PBEsol predicts that NiGe (nickel monogermanide) (P4/nmm) (ε_biax = -4.5% in the (110) plane, all other strains zero) has a lowest zone-center optical phonon frequency (negative if imaginary) of 128.2 cm⁻¹. GW (G₀W₀@HSE06) gives AlSc6YN8 (Cmmm) a theoretical band gap of 1.23 eV. PBEsol predicts that Ti3WPt2 (P4/mmm) has a formation energy per atom of -0.64 eV/atom. DSH gives C2H6Zn (P2_1/c) (external pressure of 2 GPa) a theoretical band gap of 6.78 eV.